* amorphous Ti30Nb26Ta24Bi20 oxide: r2SCAN+rVV10 (remark: a learned potential made the glass) density 6.007 g/cm³, Young's modulus 76.3 GPa, mean coordination of the cations 5.59, average bond length 2.027 Å, formation energy relative to the pure elements -2.79 eV per atom
* a-Ge$_{22}$As$_{19}$Se$_{29.5}$S$_{29.5}$ (at.%): a learned potential density 3.512 g/cm³, atomic density 33.58 atoms/nm³, average coordination number 2.641
* a-SiO$_{2}$–Li$_{2}$O–CaO (82.2 mol% SiO$_{2}$, 11.1 mol% Li$_{2}$O, 6.7 mol% CaO): DFT (r2SCAN) (remark: a learned potential made the glass) static k value 5.16
* a-Si$_{0.67}$Y$_{0.25}$Al$_{0.08}$O$_{1.22}$N$_{0.41}$: r2SCAN with HSE06's shift (remark: a learned potential made the glass) calculated Tauc-plot optical bandgap 5.02 eV, refractive index at 633 nm 1.754
* a-La$_{2}$O$_{3}$–SiO$_{2}$–Al$_{2}$O$_{3}$ (30.2 mol% La$_{2}$O$_{3}$, 56.1 mol% SiO$_{2}$, 13.7 mol% Al$_{2}$O$_{3}$): hybrid DFT (HSE06) (remark: a learned potential made the glass) calculated E$_{g}$ (with band tails) 5.61 eV
* amorphous P15Ge11Te39Se35: r2SCAN with HSE06's shift (remark: a learned potential made the glass; this method failed a lab check: Tauc gap, between like materials) calculated Tauc-plot optical bandgap 0.927 eV
* a-SiO$_{2}$–B$_{2}$O$_{3}$–ZnO (59.1 mol% SiO$_{2}$, 13.6 mol% B$_{2}$O$_{3}$, 27.3 mol% ZnO): r2SCAN with HSE06's shift (remark: a learned potential made the glass) calculated Tauc-plot optical bandgap 5.30 eV, refractive index at 633 nm 1.528
* a-S$_{40}$Se$_{40}$As$_{20}$: DFT (r2SCAN) (remark: a learned potential made the glass) static k value 8.21
* amorphous Si58Y37Al5 oxynitride with 44% N: r2SCAN+rVV10 (remark: a learned potential made the glass) density 3.899 g/cm³, Young's modulus 131 GPa, mean coordination of the cations 4.98, average bond length 2.030 Å, formation energy relative to the pure elements -2.45 eV per atom